Calculated properties

With DFT-PBEsol, we obtain for NiCoAl4 (P3m1) a formation energy of -0.24 eV per atom. Calculations on C₂₂H₂₄S₂ (P1̄) (external pressure of 2 GPa) with mBEEF (remark: doubtful: the result may owe much to the strain of another method's geometry) yield a harmonic average of the effective mass of holes over crystal directions of 2.473 m_0. With r2SCAN+rVV10, we obtain for CuGaSTe (R3m) (remark: doubtful: the gap is so narrow that the bands may be crossed or inverted) a theoretical E_gap of 0.03 eV. Calculations on wurtzite BeO (P6₃mc) with MS1 yield a harmonic average of the effective mass of holes over crystal directions of 1.007 m_0.